formula & space group & theory & formation enthalpy [eV/atom] \\
\hline
Lu$_2$V$_2$O$_7$ & P$\bar{1}$ & r²SCAN+U & -3.15 \\